PBEsol run on Ag3TiF7 [Cm] (remark: doubtful) finished: directional harmonic mean hole mass ⟨1/m_h*⟩⁻¹ = 3.982 m_e